First-principles data

Compound, Symmetry, System, Functional, Remark, Result
Al, Fm-3m, "Ru substituting for Al at an intrinsic stacking fault (ISF) on (111), bulk site taken as the zero of energy", PBEsol on rescaled r2SCAN geometries (VASP), not checked against measurements; the reference site may not be converged, E_site at d = 1.2 Å from the fault center (hexagonal layer) 0.108 eV; relative energy of the site with local cubic stacking at a distance of 3.5 Å from the middle of the fault 0.142 eV; relative energy of the site with local cubic stacking at a distance of 5.8 Å from the middle of the fault -0.085 eV
Ge, Fd-3m, "substitutional Sb solute on the Ge site at a coherent (111) twin boundary, q = 0, with its own carrier (heavy-doping limit), referenced to the same site in the bulk", HSE06 on r2SCAN geometries (VASP), not checked against measurements; the cell has little or no gap, E_site at d = 1.2 Å from the fault center (hexagonal layer) -0.053 eV; relative energy of the site with local cubic stacking at a distance of 2.1 Å from the middle of the fault -0.035 eV
SiC, P63mc, "Se on Si's site at the stacking fault (4,1) on (0001), 4H polytype, Zhdanov numbers counted towards the Si face, charge 0, relative to its cubic site in the bulk", PBEsol on rescaled r2SCAN geometries (VASP), not checked against measurements; a lower structure may be missing, "site energy ΔE in a cubic stacking environment, 0.3 Å from the centre of the planar defect towards the cation-terminated face 0.141 eV; site energy E_site in cubic (ABC) stacking at a distance of 2.2 Å from the central plane of the fault in the anion-face direction 0.152 eV; site energy E_site in cubic (ABC) stacking at a distance of 4.7 Å from the central plane of the fault in the anion-face direction 0.001 eV"
GaP, F-43m, "substitutional Tl solute on the Ga site at a coherent (111) twin boundary, rotational twin, 0 charge state, energy at its bulk site set to zero", HSE06 on r2SCAN geometries (VASP), not checked against measurements, "site energy at 1.2 Å from the fault center toward the anion face (hexagonal stacking) -0.033 eV; site energy ΔE in a cubic stacking environment, 2.0 Å from the centre of the planar defect towards the cation-terminated face -0.003 eV"
Ru, P63/mmc, "solute Al on the (0001) surface, unreconstructed, with the A step (close-packed, with a square microfacet), on the vicinal (01-19) surface with terraces 10.5 Å wide on average, between A and B steps in turn, one Al per 8.1 Å of step, relative to Al in place of a top-layer Ru atom in the terrace's middle", DFT-PBEsol, not checked against measurements, "site energy of the solute embedded in the step edge in place of one ruthenium atom -0.16 eV; site energy for substitution of a top-layer Ru atom at the foot of the step 0.42 eV; site energy E_site as an adatom attached to the step edge (bulk reference for the extra host Ru atom) 0.01 eV; energy of the terrace adatom site, with the extra Ru atom at its bulk chemical potential 1.22 eV"
AlSb, F-43m, "Mg substituting for Al at an intrinsic stacking fault (ISF) on (111), charge q = -1, vs. the same site in the bulk on the polar fault's lower-energy side", PBEsol on rescaled r2SCAN geometries (VASP), not checked against measurements; uncertain by about 0.005 eV from the potential step across the fault, "E_site at d = 0.5 Å from the fault center (cation-face side, hexagonal layer) -0.021 eV; site energy at 3.1 Å from the fault center toward the anion face (hexagonal stacking) -0.017 eV"
Si, Fd-3m, "interstitial hydrogen at a coherent (111) twin boundary, charge q = +1, vs. its ground-state bulk site", r2SCAN (VASP), not checked against measurements, "E_seg (0.0 Å from the fault midplane, coordinated by 2 Si) -0.057 eV; E_seg (0.3 Å from the fault midplane, coordinated by 1 Si) 0.812 eV; E_seg (1.6 Å from the fault midplane, coordinated by 2 Si) 0.004 eV; E_seg (3.1 Å from the fault midplane, coordinated by 2 Si) 0.017 eV; E_seg (4.7 Å from the fault midplane, coordinated by 2 Si) 0.006 eV; E_seg (7.9 Å from the fault midplane, coordinated by 2 Si) 0.009 eV"
Ag, Fm-3m, "Cd substituting for Ag at an intrinsic stacking fault (ISF) on (111), bulk site taken as the zero of energy", RPBE on rescaled r2SCAN geometries (VASP), not checked against measurements, E_site at d = 1.2 Å from the fault center (hexagonal layer) -0.008 eV; relative energy of the site with local cubic stacking at a distance of 3.6 Å from the middle of the fault -0.001 eV
Cu, Fm-3m, "Al impurity on the (111) surface, (332) vicinal, no reconstruction, step B (close-packed, triangular microfacet), 11.7 Å terraces, 1 Al/7.6 Å of step, vs. first-layer Al_Cu at mid-terrace", DFT-PBEsol, not checked against measurements; sensitive to the k-mesh, "site energy of the solute embedded in the step edge in place of one copper atom 0.05 eV; site energy for substitution of a top-layer Cu atom at the foot of the step 0.11 eV; site energy E_site as an adatom attached to the step edge (bulk reference for the extra host Cu atom) 0.53 eV; energy of the terrace adatom site, with the extra Cu atom at its bulk chemical potential 1.31 eV"
GaAs, F-43m, "C substituting for Ga at the (110) antiphase boundary, after in-plane rigid-body translation from the ideal structure, charge state +1, relative to the same site in the bulk", HSE06 on r2SCAN geometries (VASP), not checked against measurements; the reference site may not be converged, "site energy ΔE with a coordination shell of 1 Ga and 3 As, 0.9 Å from the central plane of the planar defect -0.822 eV; E_seg (3.0 Å from the fault midplane, coordinated by 4 As) 0.101 eV"
GaSb, F-43m, "S substituting for Sb at the (110) antiphase boundary, +1 charge state, referenced to the corresponding site in the bulk", r2SCAN (VASP), not checked against measurements, "site energy ΔE with a coordination shell of 3 Ga and 1 Sb, 1.2 Å from the central plane of the planar defect 0.358 eV; E_seg (3.2 Å from the fault midplane, coordinated by 4 Ga) -0.039 eV; E_seg (5.4 Å from the fault midplane, coordinated by 4 Ga) 0.006 eV"
InP, F-43m, "substitutional S solute on the P site at a coherent (111) twin boundary, polar rotation twin boundary, defect charge +1, with respect to the same defect in the bulk on the lower-energy side", HSE06 on r2SCAN geometries (VASP), not checked against measurements; uncertain by about 0.005 eV from the potential step across the fault, "E_site at d = 1.3 Å from the fault center (cation-face side, hexagonal layer) -0.009 eV; site energy E_site in cubic (ABC) stacking at a distance of 2.1 Å from the central plane of the fault in the anion-face direction 0.015 eV"